First-principles data

Calculations on SnFe3Ge2 (P6/mmm) with HSE06 yield a lowest optical phonon frequency at Γ (imaginary shown as negative) of 57.56 cm⁻¹.